Calculated properties

Y7FeGe in Immm | PBE | total magnetic moment per atom: 0.09 Bohr magnetons per atom
Ti7SnH2 in Fm-3m, #225 | r2SCAN | total magnetic moment per atom: 0.00 Bohr magnetons per atom
IrSiS in P21/c, #14 | r2SCAN+rVV10 | total magnetic moment per atom: 0.00 Bohr magnetons per atom
Na2MnAsCl in P4/nmm, #129 | PBE | total magnetic moment per atom: 0.00 Bohr magnetons per atom
NaNi2O4 in I41/amd, #141 | r2SCAN (remark: the magnetic order is undecided) | total magnetic moment per atom: 0.14 Bohr magnetons per atom
KPt2Se3 in R-3m, #166 | r2SCAN | total magnetic moment per atom: 0.00 Bohr magnetons per atom
TlBaAlF6 in P4/nmm, #129 | r2SCAN | total magnetic moment per atom: 0.00 Bohr magnetons per atom
EuYbAs in I4/mmm, #139 | r2SCAN | total magnetic moment per atom: 0.00 Bohr magnetons per atom
KH2PO4 in I4cm | r2SCAN+rVV10 | total magnetic moment per atom: 0.00 Bohr magnetons per atom
CsMo2I2Br5 in I41/amd, #141 | r2SCAN+U+rVV10 | total magnetic moment per atom: 0.00 Bohr magnetons per atom
half-Heusler TiIrSn | r2SCAN | total magnetic moment per atom: 0.32 Bohr magnetons per atom
Na3LuF6 in P-31c | r2SCAN | total magnetic moment per atom: 0.00 Bohr magnetons per atom